Computed values

| Crystal | Case | Functional | Remark | Energy of the transition state with respect to the separated reactants [eV] | Activation barrier from the adsorbed state [eV] |
|---|---|---|---|---|---|
| amorphous SiO2 surface with an OH density of 4.1 nm⁻² | reaction [C2H3O2]* + CoCp(CO)2 → [C2H3O2]Co(C5H5)(CO)* + CO (CoCp(CO)2 = dicarbonyl(cyclopentadienyl)cobalt) at a full inhibitor layer of acetic acid (bound by AcOH + OH* → C2H3O2* + H2O; 3.4 per nm²), supercell area of 1.45 nm² | r2SCAN+rVV10 | not checked against measurements; an unconfirmed saddle; one patch of a glass that a learned potential made; the slab has a lower form | 1.26 | 1.95 |